Q: What does SCAN give for Sr7Bi8O24 (space group P1)?
A: The net magnetization is 0.00 Bohr magnetons per atom.

Q: What does r2SCAN+rVV10 give for Cs1 Sc4 Si1 Te4 (space group No. 166)?
A: The net magnetization is 0.00 Bohr magnetons per atom.

Task: estimate the r²SCAN result for MgS (magnesium sulphide) (space group No. 99).
Answer: net magnetization 0.00 Bohr magnetons per atom

Q: What does vdW-DF3-opt2 give for K2 Mo3 S13 (space group No. 157)?
A: The net magnetization is 0.00 Bohr magnetons per atom.

Q: What does HSE06 give for Ca2 Mo3 O8 (space group No. 186)?
A: The net magnetization is 0.00 Bohr magnetons per atom.

Task: estimate the r²SCAN result for CaCO3 (space group Cmcm).
Answer: net magnetization 0.00 Bohr magnetons per atom

Task: estimate the r2SCAN+U result for Cr1 Fe1 O3 (space group No. 161).
Answer: net magnetization 0.00 Bohr magnetons per atom

Q: What does r²SCAN give for Rh5In3 (space group Cmmm)?
A: The net magnetization is 0.00 Bohr magnetons per atom.

Task: estimate the r2SCAN+U result for ordered W₀.₅Mo₀.₅O₃ (space group No. 4).
Answer: net magnetization 0.00 Bohr magnetons per atom

Task: estimate the r²SCAN result for Ca1 Ge1 Sc1 (space group No. 139).
Answer: net magnetization 0.00 Bohr magnetons per atom

Q: What does r2SCAN+rVV10 give for Hf1 K3 Lu3 N1 O7 Rb1 (space group No. 26)?
A: The net magnetization is 0.00 Bohr magnetons per atom.

Q: What does r2SCAN+rVV10 give for Ag2Cu2Te3I2 (space group P-3m1)?
A: The net magnetization is 0.00 Bohr magnetons per atom.

Q: What does r2SCAN+U give for Cr7 Cu1 O48 Sr16 W8 (space group No. 2)?
A: The net magnetization is 0.11 Bohr magnetons per atom.

Q: What does r²SCAN give for Mg3ScN3 (space group P63/mmc)?
A: The net magnetization is 0.00 Bohr magnetons per atom.

Q: What does r²SCAN give for Al1 Au2 Fe7 (space group No. 51) (remark: the magnetic order is undecided)?
A: The net magnetization is 1.88 Bohr magnetons per atom.

Task: estimate the r²SCAN result for NaLi7V8B18F2 (space group P3m1).
Answer: net magnetization 0.00 Bohr magnetons per atom